With r²SCAN+D3(BJ), we obtain for a gadolinium-for-tungsten substitution in 2H-tungsten(IV) sulfide (P6_3/mmc, No. 194) (site fraction 1/8) (remark: doubtful) a total magnetization of the cell of 4.938 μ_B and a maximum spin magnetic moment on a single atom of 6.829 μ_B.
With LDA, we obtain for Cl substituting for As in chalcopyrite ZnGeAs2 (I-42d) (1 in 16) a total magnetization of the cell of 0.006 μ_B and a maximum spin magnetic moment on a single atom of 0.001 μ_B.